First-principles data

crystal; symmetry; method; result
PdGa6Ge2; P-62m, hexagonal; DFT-r2SCAN; "Ge 4s electron count per atom (filled states) 1.3; mean energy of the filled germanium 4s states measured from the Fermi level -8.37 eV; Ge 4p electron count per atom (filled states) 2.7; mean energy of the filled germanium 4p states measured from the Fermi level -3.78 eV"
Rh(O2)F4; P-1, triclinic; r²SCAN+rVV10 shifted to the HSE06 gap; "static index of refraction (electronic only) 2.87; electronic dielectric constant 8.26; RI at 589 nm 1.46; long-wavelength birefringence 2.524; birefringence at 589 nm 0.952; direct-transition absorption onset at α = 1 × 10⁴ cm⁻¹ 0.75 eV"
SrLaPd; Cmcm; r²SCAN+rVV10; "wavelength of the reflectance dip 400 nm; reflectance R(λ_dip) 34 %"
Sc3PtC; Pm-3m; DFT-r2SCAN; calculated Eg 0.00 eV
Fe10GaAl5; I422, tetragonal; DFT-r2SCAN; volume per atom 12.6 Å^3/atom
Cu2AsPO7; Cm, monoclinic; r²SCAN+U; "hull distance 10 meV/atom; crystallographic density Dx 4.51 g/cm^3"
Cs3Rb2TlBr6; C2/m; r²SCAN+rVV10; "Cs 5p electron count per atom (filled states) 6.0; Cs 5p-band center vs. VBM (occupied states) -6.95 eV; Rb 4p electron count per atom (filled states) 6.0; Rb 4p-band center vs. VBM (occupied states) -9.32 eV; Tl 6s electron count per atom (filled states) 2.0; Tl 6s-band center vs. VBM (occupied states) -3.24 eV"
Ca5Pd2Pt; I4/mcm, tetragonal; DFT-r2SCAN; electron population outside the atomic regions per formula unit 0.05
YScPtAu; P4mm, tetragonal; DFT-r2SCAN; calculated Eg 0.00 eV
Mg8Ni4B; Fd-3m; DFT-r2SCAN; DOS at the Fermi level 0.29 per eV per atom
Ga3O3N; P1, triclinic; DFT-r2SCAN; "average Ga Bader charge 1.88 e; average O Bader charge -1.33 e; average N Bader charge -1.65 e"
Y3AgGa3Ge2; P-62m, hexagonal; DFT-r2SCAN; "plasma energy ħω_p 3.51 eV; vF,rms 5.11 ×10⁵ m/s; figure of merit ρ0λ 21.7 ×10⁻¹⁶ Ω m²; minimum plasma frequency 3.31 eV; ωp,max 3.60 eV; ρλ product along the best axis 20.4 ×10⁻¹⁶ Ω m²"
mottramite (PbCuVO4(OH)); -; DFT-r2SCAN; magnitude of the Cu spin magnetic moment with spin-orbit coupling 0.67 μB
LiNdSn; P63mc, hexagonal; DFT-r2SCAN; "mean atoms-in-molecules (AIM) basin volume for Li 3.8 Å3; mean atoms-in-molecules (AIM) basin volume for Nd 24.1 Å3; mean atoms-in-molecules (AIM) basin volume for Sn 47.9 Å3"
Lu3Os; Pnma, orthorhombic; DFT-r2SCAN; ΔEf -0.32 eV/atom
ErNiC2; Amm2, orthorhombic; DFT-r2SCAN; "reflectance at a wavelength of 450 nm 32 %; reflectance at a wavelength of 550 nm 40 %; reflectance at a wavelength of 633 nm 44 %; reflectance at a wavelength of 650 nm 45 %"
Sr2Au3Ge5; Ibam, orthorhombic; DFT-r2SCAN; "plasma energy ħω_p 3.78 eV; vF,rms 6.22 ×10⁵ m/s; figure of merit ρ0λ 23.5 ×10⁻¹⁶ Ω m²; minimum plasma frequency 2.93 eV; ωp,max 4.20 eV; ρλ product along the best axis 19.0 ×10⁻¹⁶ Ω m²"
CoPtTe4; C2/m; r²SCAN+rVV10; "mean atoms-in-molecules (AIM) basin volume for Co 12.4 Å3; mean atoms-in-molecules (AIM) basin volume for Pt 20.8 Å3; mean atoms-in-molecules (AIM) basin volume for Te 27.4 Å3"
SrMg2AuGa; I4mm; DFT-r2SCAN; "imaginary part of the interband dielectric function at 3 eV 5.9; imaginary part of the interband dielectric function at 5 eV 4.5"
YbF2; P42/mnm, tetragonal; DFT-r2SCAN; "μ0M 0.017 T; spin polarization at the Fermi level -91 %"
CaYCu; I4mm; DFT-r2SCAN; calculated Eg 0.00 eV
Pm6ReO12; R-3, rhombohedral; DFT-r2SCAN; "ab-plane effective electron mass 9.0 m0; me* along c 6.2 m0"
AlCrF6; R-3, rhombohedral; r²SCAN+U; "G 56.1 GPa; Young's modulus 117 GPa; Poisson's ratio 0.05; crystallographic density Dx 3.58 g/cm^3; inverse volume compressibility 36.5 GPa; universal anisotropy index A^U 2.7"
AcThPt2; R-3m, rhombohedral; DFT-r2SCAN; "reflectance at a wavelength of 450 nm 58 %; reflectance at a wavelength of 550 nm 77 %; reflectance at a wavelength of 633 nm 67 %; reflectance at a wavelength of 650 nm 65 %"